YMoO3 (Pnma) | r2SCAN+U+rVV10 | magnetic moment: 0.0 μB/atom
MnFe2Ga3 (C2/m, monoclinic) | DFT-r2SCAN | formation energy: -0.1 eV/atom